| crystal | space group | case | theory | remark | result |
|---|---|---|---|---|---|
| a-InGaZnO4 with 6.9 surface OH sites per nm² | - | band of the Al-O stretch of O bonded to Al, Ga and In (mixed with the In-O stretch of O bonded to Al, Ga and In; the lower in wavenumber of 2 such; one mode per cell) at the reacting site after the step O-H* + O-AlMe2* → (O)2AlMe* + CH4 (earlier: AlMe3 monomer binds at O-H and loses Me as CH4), 1.2 nm² supercell | GGA-PBEsol | one small patch, and a learned potential made the glass; another conformer than in r2SCAN+rVV10; the product may have lower forms | d_avg of the bonds involved in the stretching mode 1.844 angstrom |
| AlIr | Pm-3m | vacancy-mediated Ir self-diffusion, diffusion of the material's own atoms | r²SCAN | not checked against measurements; the ideal crystal is unstable in this method; activation energies built on it missed their lab check | barrier to long-range 3D migration 5.16 eV |
| alpha-WB | I41/amd | (101) top surface, current in that plane and perpendicular to [010], single crystal with fully diffuse surfaces | r²SCAN + a Boltzmann size-effect model | not checked against measurements; its bulk resistivity comes from a calculation that missed its lab check | ρ_film (5 nm, 295 K) 33.3 micro-ohm cm; ρ_film (10 nm, 295 K) 25.9 micro-ohm cm; ρ_film (20 nm, 295 K) 22.1 micro-ohm cm |
| amorphous mixed oxide of indium, gallium and zinc in the atomic proportions 3:2:1 | - | O atom (bonded to 2 In and 2 Zn; 3.81 Å from the defect) at an O vacancy holding one H (charge +1; as H on metal; the missing O was bonded to 2 In, 1 Ga and 1 Zn; nearest metals In at 2.0 Å, In at 2.1 Å, Ga at 2.7 Å, Zn at 2.9 Å and Zn at 3.0 Å) | HSE06 on r²SCAN geometries | such values missed their lab check; a learned potential made the glass | NQCC C_Q for ¹⁷O 2.35 MHz |